Computed values

* Ba2ScAl3O8 (space group P3): MACE-MPA-0 (machine-learned potential) volume 16.4 Å³/atom
* SrCaSn4 (space group P2/m): r²SCAN mean distance from the Ca site to its 6 nearest neighbours 3.284 Å
* SrPd4O8 (space group R-3m), (0001) biaxial strain, ε = +3%: r²SCAN strain normal to the (0001) plane -3.569 %
* TaW3Cu2 (space group Cmmm), -1.5% axial strain in the [010] direction: MVS density of states within about 0.2 eV of the Fermi level 0.656 states/eV per atom
* TiCo4Ir3 (space group I4/mmm), at a pressure of 9 GPa: GGA-PBEsol lattice constant a 4.188 Å, lattice constant c 10.98 Å, density 14.84 g/cm³, mean distance to the nearest neighbour 2.486 Å
* ZrTi2Pt (space group Ama2): MACE-MPA-0 (machine-learned potential) (remark: without LO-TO splitting) top optical phonon 289 cm-1
* CsAgC2 (space group P4_2/mmc): r²SCAN hole mass (harmonic mean over directions) 1.195 m_e, median energy of the optical transitions 6.909 eV
* MnFeRhGe (space group F-43m), -2.4% biaxial strain in the (111) plane: GGA-PBEsol density of states within about 0.2 eV of the Fermi level 0.610 states/eV per atom, mean Fermi velocity 1.806 10⁵ m/s, spin polarisation near the Fermi level 90.72 %, largest spin moment on one atom 2.936 μB, magnetocrystalline anisotropy (positive for an easy axis) -0.031 meV/atom, magnetocrystalline anisotropy per volume (positive for an easy axis) -0.419 MJ/m³
* Sr3Mg3In2Ga (space group P-62m): HSE energy of formation -0.33 eV/atom
* C20H10N4S2 (space group P-1), at a pressure of 3 GPa: PET-OMat-S+D3(BJ) (machine-learned potential) (remark: without LO-TO splitting) top optical phonon 3187 cm-1
* SiSb4Te7 (space group P-3m1): r2SCAN+rVV10 energy of formation -0.07 eV/atom
* MnPd2Ni (space group P4/mmm): DFT-LDA (remark: not the ground state; without LO-TO splitting) top optical phonon 257 cm-1
* Ti2MoGa2 (space group P4/mbm): PET-OMat-S (machine-learned potential) lowest optical phonon at the zone centre (negative if imaginary) 40.11 cm⁻¹
* Co3Pd (space group Pmmn): SevenNet-l3i5 (machine-learned potential) volume 12.4 Å³/atom
* LiNaTa2S6 (space group Amm2): HSE06@PBE calculated band gap 2.44 eV
* Sr2PtAuAl12 (space group I4/mmm): AM05 energy of formation -0.35 eV/atom
* Co4VGe (space group Pmc2_1): PET-OMat-S (machine-learned potential) shear modulus (Hill average) 77.13 GPa, Young's modulus (Hill average) 204.2 GPa, Poisson's ratio (Hill average) 0.324, longitudinal speed of sound in a polycrystal 5.814 km/s, transverse speed of sound in a polycrystal 2.967 km/s, elastic Debye temperature 440.4 K
* TiZr2S5Se (space group Cm): rev-vdW-DF2 volume 21.7 Å³/atom
* Cu3AsSeS3 (space group Aem2): r²SCAN energy of formation -0.27 eV/atom
* La5Cd2Sn (space group I4/mcm), -1.2% biaxial strain in the (001) plane: HSE12s density of states within about 0.4 eV of the Fermi level 1.082 states/eV per atom, energy relative to the unstrained cell 1.772 meV/atom, mean in-plane stress, positive in tension -0.687 GPa
* MgHfSi2O7 (space group C2): SevenNet-0 (machine-learned potential) shear modulus (Hill average) 62.69 GPa, Young's modulus (Hill average) 163.8 GPa, Poisson's ratio (Hill average) 0.306, longitudinal speed of sound in a polycrystal 6.866 km/s, transverse speed of sound in a polycrystal 3.627 km/s, elastic Debye temperature 531.0 K
* AgGaS2 (space group R3m): DFT-LDA hole mass (harmonic mean over directions) 0.575 m_e
* Zn2PtO4 (space group Cmmm): GGA-PBEsol mean electron mass 0.28 m_e
* ordered Cd0.75Hg0.25Se (space group Pmm2): HSE calculated smallest direct gap 1.090 eV, hole mass (harmonic mean over directions) 0.211 m_e